First-principles data

r²SCAN predicts that interstitial Pt in diamond cubic Si (Fd-3m) (neutral) (remark: rough, as an atom is too loosely held to be harmonic) has a Pt–Si bond-stretching stiffness for each of the 6 Si atoms closest to Pt of 6.0 eV/Å².